- Ti₄TaC₄ (C2/m), spin-orbit: if heavy: derived from the Boltzmann equation for a metal (on r2SCAN's electron-phonon coupling, with PBEsol's spin-orbit correction) phonon-limited mass resistivity at room temperature 144.1 μΩ cm g/cm³